Simulation summary

Compound & Symmetry & Method & Calculated energy gap [eV] \\
\hline
(NO)(CO2)(BF4) & P21/m & HSE06 hybrid DFT & 4.6 \\
K$_3$Bi$_2$V$_3$O$_{12}$ & C2/c, #15 & r2SCAN meta-GGA & 3.2 \\